Calculated properties

(001)-oriented Ti4VN4 surface (space group I4/m, tetragonal), 4.2-Å-thick slab by TM → density of electronic states g(E) within roughly 0.2 eV on either side of the Fermi level 0.687 states/eV per atom
(110)-oriented CoCu3Al surface (space group I4mm, tetragonal), 5.6-Å-thick slab by r²SCAN → density of electronic states g(E) within roughly 0.2 eV on either side of the Fermi level 0.507 states/eV per atom, spin polarization near the Fermi level -32.51 %, maximum spin magnetic moment on a single atom 2.070 μ_B
(110)-oriented TiW4 surface (space group I4/m, tetragonal), 5.0-Å-thick slab by HSE06 → density of electronic states g(E) within roughly 0.2 eV on either side of the Fermi level 0.676 states/eV per atom
(010)-oriented Mg2RhNiSb2 surface (space group Ibam, orthorhombic), 6.2-Å-thick slab by PBEsol → density of electronic states g(E) within roughly 0.2 eV on either side of the Fermi level 0.954 states/eV per atom
(110)-oriented TiFe2Rh surface (space group F-43m, cubic), 6.2-Å-thick slab by vdW-DF (remark: doubtful) → density of electronic states g(E) within roughly 0.2 eV on either side of the Fermi level 0.785 states/eV per atom, spin polarization near the Fermi level -48.20 %, maximum spin magnetic moment on a single atom 2.825 μ_B
(0001)-oriented Pt2AgTe3 surface (space group P-3m1, trigonal), 10.3-Å-thick slab by r²SCAN+SOC → density of electronic states g(E) within roughly 0.2 eV on either side of the Fermi level 0.256 states/eV per atom
La2FeGe4 (space group Amm2, orthorhombic) by PBEsol → density of electronic states g(E) within roughly 0.2 eV on either side of the Fermi level 0.653 states/eV per atom, spin polarization near the Fermi level -22.74 %, shear modulus (VRH average) 47.68 GPa, isotropic Young's modulus in the Voigt–Reuss–Hill (VRH) scheme 118.8 GPa, maximum spin magnetic moment on a single atom 1.417 μ_B, ν_H 0.246
CaSn2, (10-10)-cut slab, thickness ~12 Å, Ga replacing the outermost Sn atoms by PBEsol+D3(BJ) (remark: doubtful) → density of electronic states g(E) within roughly 0.2 eV on either side of the Fermi level 0.375 states/eV per atom
TiTaZnC, (11-20)-cut slab, with a thickness of about 9 Å, orientation given in the ordered crystal's own axes by HSE06 → density of electronic states g(E) within roughly 0.2 eV on either side of the Fermi level 0.378 states/eV per atom
Mg3Ga2Al, (010)-cut slab, ~7 Å slab cut parallel to {001} of the tetragonal parent structure, with Ag occupying the outermost Mg sites by PBEsol → density of electronic states g(E) within roughly 0.2 eV on either side of the Fermi level 0.469 states/eV per atom
(110)-oriented NbRhAu surface (space group I4mm, tetragonal), 7.1-Å-thick slab by LDA → density of electronic states g(E) within roughly 0.2 eV on either side of the Fermi level 0.803 states/eV per atom
InGa2Te4 (space group I-42m, tetragonal) by HSE06 → density of electronic states g(E) within roughly 0.2 eV on either side of the Fermi level 0.305 states/eV per atom
RbSmSe2 (space group R-3m) by BEEF-vdW → density of electronic states g(E) within roughly 0.2 eV on either side of the Fermi level 1.553 states/eV per atom, Fermi velocity averaged over the Fermi surface 0.552 10⁵ m/s, spin polarization near the Fermi level 99.74 %, maximum spin magnetic moment on a single atom 5.241 μ_B
HfZrTiTe6 (space group Cm, monoclinic), free-standing 2D crystal, 1-layer slab by LDA → density of electronic states g(E) within roughly 0.2 eV on either side of the Fermi level 0.354 states/eV per atom
(100)-oriented W7Mo5 surface (space group C2/m, monoclinic), 6.7-Å-thick slab by HSE06 → density of electronic states g(E) within roughly 0.2 eV on either side of the Fermi level 0.612 states/eV per atom
(010)-oriented SrAg2GaSn surface (space group Imm2, orthorhombic), 9.0-Å-thick slab by LDA → density of electronic states g(E) within roughly 0.2 eV on either side of the Fermi level 0.599 states/eV per atom
ZrMn2P2 (space group I4/mmm), (100) surface, 7.6 Å film by r²SCAN-L (remark: doubtful) → density of electronic states g(E) within roughly 0.2 eV on either side of the Fermi level 1.041 states/eV per atom
(110)-oriented RhPt2Al3 surface (space group P4/mmm, tetragonal), 10.3-Å-thick slab by optB88-vdW → density of electronic states g(E) within roughly 0.2 eV on either side of the Fermi level 0.304 states/eV per atom
(001)-oriented trinickel phosphide surface (space group Cmcm, orthorhombic), 16.4-Å-thick slab by r²SCAN → density of electronic states g(E) within roughly 0.2 eV on either side of the Fermi level 0.529 states/eV per atom
(110)-oriented Ag4Cu surface (space group P4/mmm, tetragonal), 8.0-Å-thick slab by PBEsol (remark: doubtful) → density of electronic states g(E) within roughly 0.2 eV on either side of the Fermi level 0.288 states/eV per atom
(100)-oriented PdPtGe surface (space group I-4m2, tetragonal), 9.9-Å-thick slab by r²SCAN → density of electronic states g(E) within roughly 0.2 eV on either side of the Fermi level 0.419 states/eV per atom
(101)-oriented VWPd4 surface (space group P4/mmm, tetragonal), 10.6-Å-thick slab by r²SCAN (remark: doubtful) → density of electronic states g(E) within roughly 0.2 eV on either side of the Fermi level 0.745 states/eV per atom, spin polarization near the Fermi level -1.07 %, maximum spin magnetic moment on a single atom 1.838 μ_B
Zr2ZnIn, (100)-cut slab, ~11 Å slab cut parallel to {110} of the tetragonal parent structure, with Cd occupying the outermost In sites by HSE06 → density of electronic states g(E) within roughly 0.2 eV on either side of the Fermi level 0.930 states/eV per atom
(100)-oriented Au3Al2 surface (space group Pnma, orthorhombic), 17.9-Å-thick slab by MS-B86bl → density of electronic states g(E) within roughly 0.2 eV on either side of the Fermi level 0.318 states/eV per atom
Zr6PdTe2 (space group P-62m), (10-10) surface, 13.3 Å film by PBEsol → density of electronic states g(E) within roughly 0.2 eV on either side of the Fermi level 1.071 states/eV per atom
(010)-oriented LaYPt2 surface (space group Amm2, orthorhombic), 3.8-Å-thick slab by HISS → density of electronic states g(E) within roughly 0.2 eV on either side of the Fermi level 0.516 states/eV per atom
Ti3RhZn2 (space group P4mm), (110) surface, 6.6 Å film by HSE06 → density of electronic states g(E) within roughly 0.2 eV on either side of the Fermi level 0.678 states/eV per atom
Zr4PtGa (space group I422, tetragonal) by rev-vdW-DF2 → density of electronic states g(E) within roughly 0.2 eV on either side of the Fermi level 1.071 states/eV per atom
Ru2ZnAl3 (space group P4/mmm) by optB86b-vdW → density of electronic states g(E) within roughly 0.2 eV on either side of the Fermi level 0.280 states/eV per atom
(11-20)-oriented Mg2Pd3Sb surface (space group P-3m1, trigonal), 4.5-Å-thick slab by PBEsol (remark: doubtful) → density of electronic states g(E) within roughly 0.2 eV on either side of the Fermi level 0.357 states/eV per atom
Ba2TiSe4 (space group I4/mmm, tetragonal) by r²SCAN+SOC → density of electronic states g(E) within roughly 0.2 eV on either side of the Fermi level 0.078 states/eV per atom
Ca2Pd6Sb (space group C2/m), (110) surface, 9.7 Å film by LDA → density of electronic states g(E) within roughly 0.2 eV on either side of the Fermi level 0.472 states/eV per atom